Computed values

WVO4 (Pbcn), (010) surface, 5.5 Å film | r2SCAN (remark: not the ground state) | net spin moment: 0.5 μ_B/atom
tetragonal Rb$_{2}$PBr$_{5}$ (I4mm, tetragonal) | PBEsol | static dielectric constant ε$_{0}$: 9
tetragonal Hf$_{3}$Mn$_{2}$Ir (P4/mmm, tetragonal) | r2SCAN | density of states within about 0.4 eV of the Fermi energy: 0.645 states/eV per atom | DOS spin polarization near E$_{F}$: -59.03 % | highest spin moment of any atom: 0.663 μ_B
TaV2Mn3 (P4/mmm), neutral V vacancy, 24-atom cell, from the pure elements | r2SCAN (remark: doubtful) | energy of formation: 2.9 eV
tetragonal Rh$_{2}$PtIn (I4/mmm, tetragonal), (100) surface, d$_{slab}$ = 6.0 Å | MS-B86bl | density of states within about 0.2 eV of the Fermi energy: 1.183 states/eV per atom
orthorhombic TaIrSi (Pnma, orthorhombic), (110) surface, d$_{slab}$ = 9.7 Å | r2SCAN | density of states within about 0.2 eV of the Fermi energy: 0.529 states/eV per atom
triclinic Y$_{3}$CuSnSeS$_{6}$ (P1, triclinic), near configuration | r2SCAN | pair binding energy (negative = bound): -0.148 eV
(1 1 0) ThCs2H2S4 surface (P-1), 6.5 Å thick | PBEsol | CBM depth below vacuum: 2.3 eV